{"compound": "tetragonal CoPt2Al2", "space_group": "No. 139", "system": "(107) surface plane, spin polarization neglected", "method": "GGA-PBEsol", "E_vac − EF [eV]": 4.93}
{"compound": "trigonal Tb4Zr2N5", "space_group": "No. 164", "system": "(01-14) surface plane", "method": "r²SCAN", "E_vac − EF [eV]": 2.44}
{"compound": "monoclinic Sr2Dy2Cu4Mg2S9", "space_group": "No. 12", "system": "(001) surface plane", "method": "r²SCAN", "E_vac − EF [eV]": 4.90}
{"compound": "Hf2GeB2", "space_group": "P63/mmc", "system": "(11-20) surface", "method": "r²SCAN", "E_vac − EF [eV]": 3.31}
{"compound": "orthorhombic PrNiGa", "space_group": "No. 62", "system": "(201) surface plane, spin polarization neglected", "method": "r²SCAN", "E_vac − EF [eV]": 3.35}
{"compound": "RbPtGa6", "space_group": "P4/mmm", "system": "(211) surface", "method": "r²SCAN", "E_vac − EF [eV]": 3.45}
{"compound": "Au3Zn (R2)", "system": "(201) surface plane", "method": "r²SCAN", "E_vac − EF [eV]": 5.03}
{"compound": "Pd3B2", "space_group": "R-3c", "system": "(11-23) surface", "method": "r²SCAN", "E_vac − EF [eV]": 5.22}